Computed values

We ran r2SCAN on In$_{2}$GeSiO$_{6}$ (space group P312) (temperature: 300, carriers: holes, doping: 19) and found that its AMSET-calculated p-type mobility at 300 K along the axis with the second-highest mobility is 10 cm² V⁻¹ s⁻¹, its fraction of hole scattering due to polar phonons in the pure crystal at 300 K is 95 %, its intrinsic hole–polar-phonon scattering rate at 300 K is 55.8 per ps, its μ$_{h}$ (p = 10¹⁹ cm⁻³, 300 K, AMSET) is 32 cm² V⁻¹ s⁻¹, its electrical conductivity σ computed with AMSET for 10¹⁹ cm⁻³ hole doping at 300 K is 51 S/cm and its dimensionless figure of merit at 300 K, optimized over hole concentration, for an assumed phonon thermal conductivity is 0.22.